Calculated properties

When gaseous RuS (name: ruthenium monosulfide) is calculated with ωB97M-V//ωB97X-D3(BJ), the Ru 5s component of the MO hosting the attached electron after geometry relaxation of the anion is 58 %, the Ru 4d component of the MO hosting the attached electron after geometry relaxation of the anion is 33 %, the S 3p component of the MO hosting the attached electron after geometry relaxation of the anion is 7 % and the RMS radius of the excess-electron orbital in the relaxed anion is 1.9 Å.